PBEsol predicts that PbHgSe<sub>2</sub> [P4/mmm] (at the lattice parameters of PbHgTe<sub>2</sub>) has a computed band gap of 0.00 eV.
r²SCAN+D3(BJ) predicts that ZrSn<sub>2</sub>Se<sub>6</sub> [P-3m1] has a hole mass (harmonic mean over directions) of 0.312 m_e, a shear modulus (Hill average) of 21.01 GPa, a Young's modulus (Hill average) of 52.07 GPa, an elastic constant C11 of 114.4 GPa and an elastic constant C12 of 28.15 GPa.
r2SCAN gives TlSe-type In<sub>0.5</sub>Ga<sub>0.5</sub>Se ((001) in-plane biaxial strain of +3.6%, no out-of-plane cell relaxation) (remark: doubtful: the gap is so narrow that the bands may be crossed or inverted) a computed band gap of 0.11 eV.
r²SCAN+D3(BJ) predicts that CaSnZn2O4 [Imm2] has a computed smallest direct gap of 1.582 eV.
TASK predicts that In<sub>2</sub>Al<sub>6</sub>Sb<sub>5</sub>As<sub>3</sub> [P3m1] has a median energy of the optical transitions of 4.878 eV.
r²SCANh gives PbGeSi<sub>4</sub>N<sub>8</sub> [I-4] (applied [100]–[001] shear of +4.5%) a computed smallest direct gap of 3.249 eV.
RS-DDH predicts that scheelite-type yttrium orthovanadate (+1.2% (100) biaxial strain) has a computed band gap of 4.81 eV. When unstrained YVO4 (I41/amd) is measured, the band gap is 3.5 eV.
SOGGA11 predicts that C6H8Cl6Cu2N4 [P-1] (-1.6% biaxial strain in the (001) plane) (remark: not the ground state) has a largest spin moment on one atom of 0.537 μB.
r2SCAN gives Cs2RbKCd4P4 [C2/m] (-2% biaxial strain in the (010) plane) a hole mass (harmonic mean over directions) of 0.142 m_e, an energy relative to the unstrained cell of 5.723 meV/atom and a mean in-plane stress, positive in tension of -1.394 GPa.
r2SCAN predicts that ordered Ge<sub>2.5</sub>Si<sub>2.5</sub>C [Cm] (uniaxial strain ∥ [010]: +0.8%) has a computed band gap of 0.00 eV.
TASK gives W2Si [P-31m] (+2% biaxial strain in the (0001) plane) a reflectance at 589 nm of 47.53 %, a refractive index at 589 nm of 4.093, an extinction coefficient at 589 nm of 2.294, a refractive index at 193 nm of 1.629 and an extinction coefficient at 193 nm of 2.726.
r2SCAN gives PtSSe [I2<sub>1</sub>2<sub>1</sub>2<sub>1</sub>] (at the lattice parameters of SnSSe) a density of states within about 0.2 eV of the Fermi level of 0.866 states/eV per atom.